Simulation summary

isolated Ag adatom on Ru(0001) under 3% biaxial tensile strain by r2SCAN+rVV10 → distance to the closest Ru atom at the energetically most favorable site 2.73 Å, height above the topmost atom of the clean surface at the most stable adsorption site 2.18 Å, QTAIM (Bader) charge at the minimum-energy site 0.00 e, adatom local spin magnetic moment, magnitude, by Hirshfeld analysis at the energetically most favourable site 0.00 μ_B, hcp versus fcc hollow energy difference, hcp minus fcc -0.014 eV